Calculated properties

PBEsol ΔSCF on r2SCAN+rVV10 geometries run on β-Si3N4 (0001) surface holding 6.0 F atoms and 6.0 NH species per nm², Zr atom (bonded to 4 Cl, and to F of the surface) of intact adsorbed ZrCl4, coverage 0.67 per nm² (remark: not checked against measurements; less sure, as electrons probably drifted into a level that the hole pulls down; less sure for a transition metal in a compound) finished: Zr 3d5/2 XPS peak shift in binding energy, referenced to Zr with 4 bonded Cl neighbours in ZrCl4 vapour = -1.16 eV
r2SCAN ΔSCF on r2SCAN+rVV10 geometries run on bare monoclinic ZrO2(-111), surface Zr atom (bonded to 6 O, and to Cl of the adsorbate; 1.3 Å below the adsorbate-free surface's top heavy atom) beside intact adsorbed AlMe2Cl, coverage 0.75 per nm² (remark: its lab check passed, but had no case like this; less sure for a transition metal in a compound) finished: EB(Zr 3d5/2) − EB(substrate Zr 3d5/2) = 0.08 eV, initial-state term of ΔEB(Zr 3d5/2) relative to the substrate line = 0.07 eV, Zr 3d5/2 XPS shift due to final-state effects, measured from the substrate's own peak = 0.01 eV